With MN12-SX, we obtain for Cu3Te6BrCl2 (P1) a theoretical band gap of 0.0 eV.
Calculations on ZrAgGe (#129) with vdW-DF2 yield a theoretical band gap of 0.0 eV.
With r²SCAN+D3(BJ), we obtain for C6H6AlIO2 (#2) (pressurized to 0.5 GPa) a theoretical band gap of 3.2 eV.
Calculations on pyrite-type GeN2 (uniaxial strain ∥ [111]: -1%) with PBEsol yield a theoretical band gap of 2.5 eV.